Task: estimate the an independent-particle absorption spectrum (r²SCAN, shifted to HSE06's gap) result for TiO$_2$ (No. 60) (gap: HSE06, wavelength: 405, thickness: 500).
Answer: computed optical absorption edge minus bandgap 0.18 eV, refractive index n (λ = 405 nm) 2.70 and Δn(405 nm) 0.124
In the lab, TiO2 (anatase, I41/amd) shows a refractive index of 2.52 (powder, pigment). In the lab, TiO2 (rutile, P42/mnm) shows a size of the birefringence of 0.29 (at 589 nm).

Q: What does an independent-particle absorption spectrum (r²SCAN+rVV10, shifted to HSE06's gap) give for RuTiTe (No. 216) (gap: HSE06, wavelength: 1550, thickness: 500)?
A: The computed optical absorption edge minus bandgap is 0.43 eV, the refractive index n (λ = 1550 nm) is 4.11 and the Δn(1550 nm) is 0.000.

Q: What does an independent-particle absorption spectrum (r²SCAN, shifted to HSE06's gap) give for Sr2PdO3 (Immm)?
A: The computed optical absorption edge minus bandgap is 1.44 eV, the Δn(589 nm) is 0.227 and the refractive index n (λ = 589 nm) is 2.23.

Q: What does an independent-particle absorption spectrum (r²SCAN, shifted to G0W0's gap) give for Fe2CoAs2P4 (P-1) (gap: G0W0, wavelength: 248, thickness: 500)?
A: The computed optical absorption edge minus bandgap is 0.14 eV, the refractive index n (λ = 248 nm) is 2.72 and the Δn(248 nm) is 0.789.

Q: What does an independent-particle absorption spectrum (r²SCAN+rVV10, shifted to HSE06's gap) give for LiZn3AlO8H8Br4Cl2 (P1)?
A: The computed optical absorption edge minus bandgap is 0.51 eV and the Δn(589 nm) is 1.197.

Task: estimate the an independent-particle absorption spectrum (r²SCAN, shifted to HSE06's gap) result for LuNaO$_2$ (No. 166) (gap: HSE06, wavelength: 589, thickness: 500).
Answer: computed optical absorption edge minus bandgap 0.03 eV, refractive index n (λ = 589 nm) 1.86 and Δn(589 nm) 0.095

Task: estimate the an independent-particle absorption spectrum (r²SCAN+rVV10, shifted to HSE06's gap) result for Dy9S8F11 (Imm2) (remark: 4f levels left out).
Answer: computed optical absorption edge minus bandgap 0.46 eV, Δn(589 nm) 0.230 and refractive index n (λ = 589 nm) 2.37

Task: estimate the an independent-particle absorption spectrum (r²SCAN+rVV10, shifted to HSE06's gap) result for TlCs$_2$As$_3$P$_4$ (No. 9) (gap: HSE06, wavelength: 589, thickness: 500).
Answer: computed optical absorption edge minus bandgap 0.16 eV, refractive index n (λ = 589 nm) 3.09 and Δn(589 nm) 0.422

Q: What does an independent-particle absorption spectrum (r²SCAN, shifted to HSE06's gap) give for LiSiSe (No. 164)?
A: The computed optical absorption edge minus bandgap is 0.04 eV, the Δn(589 nm) is 0.052 and the refractive index n (λ = 589 nm) is 2.95.

Q: What does an independent-particle absorption spectrum (r²SCAN, shifted to HSE06's gap) give for CaIn2O4 (Fd-3m) (gap: HSE06, wavelength: 589, thickness: 500)?
A: The computed optical absorption edge minus bandgap is 0.79 eV, the refractive index n (λ = 589 nm) is 1.92 and the Δn(589 nm) is 0.000.

Task: estimate the r²SCAN+U result for Ti$_7$LaO$_{12}$ (No. 1) (gap: own, wavelength: 589, thickness: 30).
Answer: computed optical absorption edge minus bandgap 0.12 eV, computed Kane energy at the minimum direct band gap 0.06 eV, refractive index n (λ = 589 nm) 1.99 and Δn(589 nm) 0.103

Task: estimate the an independent-particle absorption spectrum (r²SCAN+rVV10, shifted to G0W0's gap) result for LiGaSb4 (F222).
Answer: computed optical absorption edge minus bandgap 0.26 eV, Δn(589 nm) 2.540 and refractive index n (λ = 589 nm) 5.61

Q: What does an independent-particle absorption spectrum (r²SCAN, shifted to HSE06's gap) give for Mg$_3$As$_2$I$_{12}$ (No. 177)?
A: The computed optical absorption edge minus bandgap is 0.03 eV, the Δn(589 nm) is 0.032 and the refractive index n (λ = 589 nm) is 1.93.

Task: estimate the an independent-particle absorption spectrum (r²SCAN, shifted to HSE06's gap) result for Zn8Si18O41(BO3)2 (C2) (gap: HSE06, wavelength: 355, thickness: 500).
Answer: computed optical absorption edge minus bandgap 0.10 eV, refractive index n (λ = 355 nm) 1.56 and Δn(355 nm) 0.014

Task: estimate the an independent-particle absorption spectrum (r²SCAN, shifted to HSE06's gap) result for Bi12TiO20 (I23).
Answer: computed optical absorption edge minus bandgap 0.40 eV, Δn(589 nm) 0.000 and refractive index n (λ = 589 nm) 2.40
Measurements on it find a refractive index of 2.68 (sillenite, single crystal, at 488 nm).

Q: What does an independent-particle absorption spectrum (r²SCAN, shifted to HSE06's gap) give for LaBiTc2O10 (P1) (gap: HSE06, wavelength: 589, thickness: 500)?
A: The computed optical absorption edge minus bandgap is 0.04 eV, the refractive index n (λ = 589 nm) is 2.27 and the Δn(589 nm) is 0.047.

Q: What does an independent-particle absorption spectrum (r²SCAN, shifted to HSE06's gap) give for In2GaSiS3 (P-3m1)?
A: The computed optical absorption edge minus bandgap is 0.06 eV, the Δn(589 nm) is 0.191 and the refractive index n (λ = 589 nm) is 2.91.

Task: estimate the an independent-particle absorption spectrum (r²SCAN, shifted to HSE06's gap) result for Zn$_5$Te$_4$Se (No. 156).
Answer: computed optical absorption edge minus bandgap 0.47 eV, Δn(589 nm) 0.069 and refractive index n (λ = 589 nm) 2.87

Task: estimate the an independent-particle absorption spectrum (r²SCAN+rVV10, shifted to HSE06's gap) result for RuI$_3$ (No. 59).
Answer: computed optical absorption edge minus bandgap 0.05 eV, Δn(589 nm) 1.289 and refractive index n (λ = 589 nm) 3.65

Task: estimate the an independent-particle absorption spectrum (r²SCAN+rVV10, shifted to HSE06's gap) result for Na$_2$N$_2$O$_3$ (No. 2) (gap: HSE06, wavelength: 589, thickness: 500).
Answer: computed optical absorption edge minus bandgap 0.03 eV, refractive index n (λ = 589 nm) 1.73 and Δn(589 nm) 0.614

Task: estimate the an independent-particle absorption spectrum (r²SCAN+rVV10, shifted to HSE06's gap) result for Nb$_2$BaO$_4$ (No. 59).
Answer: computed optical absorption edge minus bandgap 0.08 eV, Δn(589 nm) 1.533 and refractive index n (λ = 589 nm) 3.38

Task: estimate the an independent-particle absorption spectrum (r²SCAN, shifted to HSE06's gap) result for Zr$_3$YKCs$_8$As$_8$ (No. 5).
Answer: computed optical absorption edge minus bandgap 0.13 eV

Q: What does an independent-particle absorption spectrum (r²SCAN, shifted to HSE06's gap) give for LuTlO$_2$ (No. 166)?
A: The computed optical absorption edge minus bandgap is 0.22 eV, the Δn(589 nm) is 0.489 and the refractive index n (λ = 589 nm) is 2.88.

Task: estimate the an independent-particle absorption spectrum (r²SCAN+rVV10, shifted to HSE06's gap) result for BaTl$_4$Te$_7$ (No. 5).
Answer: computed optical absorption edge minus bandgap 0.16 eV

Q: What does an independent-particle absorption spectrum (r²SCAN, shifted to HSE06's gap) give for NaLaSn2(P2S6)2 (P1) (gap: HSE06, wavelength: 1550, thickness: 500)?
A: The computed optical absorption edge minus bandgap is 0.25 eV, the refractive index n (λ = 1550 nm) is 2.56 and the Δn(1550 nm) is 0.086.

Task: estimate the an independent-particle absorption spectrum (r²SCAN, shifted to HSE06's gap) result for W$_2$S$_7$ (No. 156).
Answer: computed optical absorption edge minus bandgap 0.72 eV, Δn(589 nm) 0.875 and refractive index n (λ = 589 nm) 3.39

Q: What does an independent-particle absorption spectrum (r²SCAN+rVV10, shifted to HSE06's gap) give for perovskite HfSrS$_3$ (gap: HSE06, wavelength: 248, thickness: 500)?
A: The computed optical absorption edge minus bandgap is 0.06 eV, the refractive index n (λ = 248 nm) is 1.74 and the Δn(248 nm) is 0.171.

Task: estimate the an independent-particle absorption spectrum (r²SCAN+rVV10, shifted to HSE06's gap) result for tetragonal TiBaO$_3$ (No. 99).
Answer: computed optical absorption edge minus bandgap 0.39 eV, Δn(589 nm) 0.063 and refractive index n (λ = 589 nm) 2.33
Measurements on TiBaO3 (P4mm) find a size of the birefringence of 0.055 (tetragonal, single crystal, 298 K, negative, n_c - n_a = -0.055) and a refractive index of 2.4 (perovskite).

Task: estimate the an independent-particle absorption spectrum (r²SCAN, shifted to HSE06's gap) result for ZnBe$_4$C$_5$N$_{10}$ (No. 82) (gap: HSE06, wavelength: 355, thickness: 500).
Answer: computed optical absorption edge minus bandgap 0.47 eV, refractive index n (λ = 355 nm) 2.03 and Δn(355 nm) 0.910

Task: estimate the an independent-particle absorption spectrum (r²SCAN, shifted to HSE06's gap) result for In$_2$Cu$_2$TeS$_3$ (No. 5).
Answer: computed optical absorption edge minus bandgap 0.04 eV, Δn(589 nm) 0.090 and refractive index n (λ = 589 nm) 3.13

Q: What does an independent-particle absorption spectrum (r²SCAN, shifted to HSE06's gap) give for UAgS$_3$ (No. 12)?
A: The computed optical absorption edge minus bandgap is 0.13 eV, the Δn(589 nm) is 0.534 and the refractive index n (λ = 589 nm) is 3.11.

Task: estimate the an independent-particle absorption spectrum (r²SCAN, shifted to HSE06's gap) result for Sc$_2$CdO$_4$ (No. 62).
Answer: computed optical absorption edge minus bandgap 0.16 eV, Δn(589 nm) 0.113 and refractive index n (λ = 589 nm) 2.12